Calculated properties

| compound | case | functional | remark | net growth per cycle (GPC) of Ru at 100 °C [atoms/nm²] | net growth per cycle (GPC) of Ru at 200 °C [atoms/nm²] | net growth per cycle (GPC) of Ru at 300 °C [atoms/nm²] |
|---|---|---|---|---|---|---|
| Ru thermal ALD on Ru(0001) with Ru(cymene)(chd) as precursor and N$_{2}$H$_{4}$ as co-reactant | doses: 10 Pa for 2 s then 100 Pa for 10 s, with 5 s purges, chd: 1,3-cyclohexadiene, cymene: p-cymene | a mean-field microkinetic model on rev-vdW-DF2 (worse than guessing on published processes) | this model missed its lab check; the model has no sink for the precursor's carbon, so any that stays limits growth; no growth of Ru, with solid C favoured; that may be false, as this functional puts deposition too far uphill | 0.00 | 0.00 | 0.00 |